DFT results

Al1 Fe1 Mn1 V1 in F-43m, (1 1 0) facet, 4.0 Å thin film by DFT-r2SCAN (remark: doubtful) -> electronic DOS in a window of about ±0.2 eV centered on the Fermi energy 0.493 states/eV per atom, spin polarization near the Fermi level 10.07 %, largest local spin magnetic moment μ_spin 3.378 μB
Au5 Cu1 in P-62m, (10-10) facet, 12.7 Å thin film by r²SCAN-L -> electronic DOS in a window of about ±0.2 eV centered on the Fermi energy 0.266 states/eV per atom
Pd4 Te1 in P-42_1c, (0 0 1) facet, 11.5 Å thin film by DFT-HSE06 -> electronic DOS in a window of about ±0.2 eV centered on the Fermi energy 0.410 states/eV per atom
L10 CoNi by TM -> electronic DOS in a window of about ±0.2 eV centered on the Fermi energy 0.827 states/eV per atom, mean carrier speed at the Fermi energy 3.945 10⁵ m/s, spin polarization near the Fermi level -66.25 %, largest local spin magnetic moment μ_spin 1.767 μB [observed: CoNi (Fm-3m): ordered moment = 1.8 μB (for Co, neutron diffraction)]